{"formula": "tetragonal Al3As2N", "sg": "I-4m2, no. 119", "case": "uniaxial strain ∥ [110]: +1.5%, transverse dimensions constant", "xc": "DFT (PBEsol)", "energy relative to the unstrained cell [meV/atom]": 2.000, "uniaxial stress, positive in tension [GPa]": 2.456}